Computed values

YTeF [P63mc]; PBEsol+D3(BJ); mean electron effective mass: 0.93 electron masses
Al2TeS [C2/m, No. 12]; DFT (LDA); mean electron effective mass: 0.78 electron masses
LiTiPdGa [F-43m, No. 216]; hybrid DFT (HSE06); mean electron effective mass: 1.68 electron masses
BaGa2S2Se2 [Cccm, No. 66]; DFT-PBEsol; mean electron effective mass: 0.42 electron masses